Calculated properties

formula  space group  case  lab value  functional  remark  result
LiBaOH  P4/nmm  -  -  r²SCAN  -  lattice constant a 3.901 Å; lattice constant c 7.676 Å
monoclinic AlNbO4  C2/m  tin substitutional on niobium (Sn(Nb)), 16.7% Sn-doped  -  r²SCAN  -  lattice constant a 12.15 Å; lattice constant b 3.778 Å; lattice constant c 6.500 Å; mean distance from the doped site to its 6 nearest neighbours 2.052 Å; change in volume per atom 0.938 %
BiSF  Pnma  tin substitutional on bismuth (Sn(Bi)), substituted fraction x = 1/8  -  r2SCAN+D3(BJ)  -  lattice constant a 6.645 Å; lattice constant b 3.909 Å; lattice constant c 8.616 Å; mean distance from the doped site to its 6 nearest neighbours 2.513 Å; change in volume per atom -0.312 %
intermetallic Pd5Sn  -  film with its surfaces parallel to the (110) planes, ~9 Å slab cut parallel to the {111} planes of the cubic parent structure  -  PBEsol  -  lattice constant a 4.733 Å; lattice constant b 8.550 Å; mean distance to the nearest neighbour 2.734 Å; height between the outermost atoms 6.810 Å
HgZn3S3Te  P3m1  selenium substitutional on sulfur (Se(S)) (next to 3 Hg and 1 Zn), substituted fraction x = 1/12  -  r²SCAN  -  lattice constant a 4.037 Å; lattice constant c 13.33 Å; mean distance from the doped site to its 4 nearest neighbours 2.570 Å; change in volume per atom 0.856 %
intermetallic Ti2NbSn  Cmcm  -  -  r²SCAN  -  lattice constant a 6.236 Å; lattice constant b 9.730 Å; lattice constant c 4.744 Å; density 7.092 g/cm³; mean distance to the nearest neighbour 2.778 Å; shortest distance between two atoms 2.764 Å
inverse spinel NiFe2O4  Imma  Au substituting for Ni, 1 in 4  -  r²SCAN  doubtful: two programs disagree under PBEsol  lattice constant a 5.933 Å; change in volume per atom 2.989 %
Heusler MnCo2Si  -  antimony substitutional on silicon (Sb(Si)), substituted fraction x = 1/8  -  r²SCAN  -  lattice constant a 5.635 Å; mean distance from the doped site to its 8 nearest neighbours 2.514 Å; change in volume per atom 2.773 %
iron cobalt germanide Fe2CoGe  F-43m  cadmium substitutional on germanium (Cd(Ge)), substituted fraction x = 1/8  -  PBEsol  -  lattice constant a 5.657 Å; mean distance from the doped site to its 8 nearest neighbours 2.542 Å; change in volume per atom 1.554 %
Ba2Sc2O5  P4/mmm  -  -  r²SCAN  -  lattice constant a 4.152 Å; lattice constant c 8.228 Å
wolframite-type InVO4  P2/c  -  InVO4 (phase not stated): density 4.61 g/cm³ (crystalline phase)  r²SCAN  -  lattice constant a 4.745 Å; lattice constant b 5.635 Å; lattice constant c 4.953 Å; density 5.766 g/cm³; mean distance to the nearest neighbour 1.839 Å; β of the conventional cell 92.22 °
NiAs-type SnCu  P63/mmc  -  a = 4.198, c = 5.096 Å (NiAs type)  r²SCAN  -  lattice constant a 4.136 Å; lattice constant c 5.029 Å
ordered In0.4Ga0.6Sb  F222  germanium substitutional on antimony (Ge(Sb)) (next to 4 In and 2 Sb), substituted fraction x = 1/15  -  r²SCAN  -  lattice constant a 3.154 Å; lattice constant b 7.904 Å; lattice constant c 39.72 Å; mean distance from the doped site to its 6 nearest neighbours 2.907 Å; change in volume per atom -1.483 %
2Ha-TaSe2  -  strontium substitutional on tantalum (Sr(Ta)), substituted fraction x = 1/8  -  r2SCAN+D3(BJ)  -  lattice constant a 3.544 Å; lattice constant c 12.88 Å; mean distance from the doped site to its 6 nearest neighbours 2.837 Å; change in volume per atom 4.961 %
tetragonal Sr2FeMoO6  I4/m  vanadium substitutional on molybdenum, substituted fraction x = 1/4  -  r²SCAN  -  lattice constant a 5.535 Å; lattice constant c 7.896 Å; mean distance from the doped site to its 6 nearest neighbours 1.913 Å; change in volume per atom -1.264 %
ordered AlP0.5As0.5  Pca2_1  -  -  HSE06  -  lattice constant a 6.822 Å; lattice constant b 6.828 Å; lattice constant c 6.822 Å; density 3.341 g/cm³; mean distance to the nearest neighbour 2.365 Å; shortest distance between two atoms 2.328 Å
Cu6Zn3Sn3S8Se4  Cm  -  -  r²SCAN  -  lattice constant a 7.804 Å; lattice constant b 7.748 Å; lattice constant c 17.01 Å
GeS  Amm2  tin substitutional on germanium (Sn(Ge)) (4-fold site), substituted fraction x = 1/12  -  r2SCAN+rVV10  -  lattice constant a 3.592 Å; lattice constant b 8.936 Å; lattice constant c 8.153 Å; mean distance from the doped site to its 4 nearest neighbours 2.711 Å; change in volume per atom 2.145 %
zinc aluminum selenide ZnAl2Se4  I4_1/amd  phosphorus substitutional on selenium (P(Se)), substituted fraction x = 1/32  -  PBEsol  -  lattice constant a 7.445 Å; lattice constant c 10.55 Å; mean distance from the doped site to its 4 nearest neighbours 2.400 Å; change in volume per atom -0.346 %
CuAu-ordered CuInS2  P-4m2  Sb substituting for In, 25% Sb  -  r²SCAN  -  lattice constant a 3.970 Å; lattice constant c 5.530 Å; mean distance from the doped site to its 4 nearest neighbours 2.635 Å; change in volume per atom 2.692 %
Sc2PdCuAl4  Amm2  -  -  r²SCAN  -  lattice constant a 6.647 Å; lattice constant b 4.149 Å; lattice constant c 9.717 Å; density 4.558 g/cm³; mean distance to the nearest neighbour 2.552 Å; shortest distance between two atoms 2.477 Å
intermetallic Co4PdNi3  C2/m  -  -  r²SCAN  -  lattice constant a 16.41 Å; lattice constant b 2.522 Å; lattice constant c 4.373 Å; density 9.547 g/cm³; mean distance to the nearest neighbour 2.448 Å; β of the conventional cell 95.20 °
barium gold oxide BaAu2O2  Fddd  -  -  r²SCAN  -  lattice constant a 8.493 Å; lattice constant b 8.495 Å
titanium aluminum oxide Ti6Al2O  Fm-3m  -  -  r²SCAN  -  lattice constant a 8.142 Å
CsNaPH  P3m1  germanium substitutional on phosphorus (Ge(P)), 11.1% Ge-doped  -  r²SCAN  -  lattice constant a 5.126 Å; lattice constant c 4.932 Å; change in volume per atom 1.808 %
intermetallic Ti3MoRu2  P4/mmm  -  -  r²SCAN  -  lattice constant a 3.079 Å; lattice constant c 9.393 Å
Sr2OBr2  Ibam  P substituting for O, 1 in 6  -  r²SCAN  -  lattice constant a 7.289 Å; lattice constant b 11.89 Å; lattice constant c 6.767 Å; mean distance from the doped site to its 4 nearest neighbours 2.934 Å; change in volume per atom 6.640 %
silver copper indium telluride AgCu3In4Te8  P1  nickel substitutional on copper (Ni(Cu)) (site 1 of 3), substituted fraction x = 1/6  -  r²SCAN  -  lattice constant a 6.293 Å; lattice constant b 7.719 Å; lattice constant c 11.76 Å; mean distance from the doped site to its 4 nearest neighbours 2.558 Å; change in volume per atom -0.207 %
pyrite-type SiN2  -  beryllium substitutional on nitrogen (Be(N)), substituted fraction x = 1/32  -  r²SCAN  -  lattice constant a 4.471 Å; mean distance from the doped site to its nearest neighbour 1.479 Å; change in volume per atom 2.117 %
intermetallic Mn2Fe3Co2  C2/m  -  -  r²SCAN  -  lattice constant a 16.96 Å; lattice constant b 4.039 Å; lattice constant c 2.530 Å; density 7.647 g/cm³; mean distance to the nearest neighbour 2.451 Å; β of the conventional cell 97.80 °
scandium iridium boride ScIr3B2  P6/mmm  magnesium substitutional on scandium (Mg(Sc)), 16.7% Mg-doped  -  r²SCAN  doubtful: the cell's symmetry or starting geometry may have kept it from a lower structure  lattice constant a 5.537 Å; lattice constant c 2.903 Å; mean distance from the doped site to its 20 nearest neighbours 3.134 Å; change in volume per atom -0.196 %
RuCuAl4  I4/mmm  Co substituting for Ru, 1 in 4  -  r²SCAN  -  lattice constant a 5.990 Å; lattice constant c 5.392 Å; mean distance from the doped site to its 10 nearest neighbours 2.507 Å; change in volume per atom -1.663 %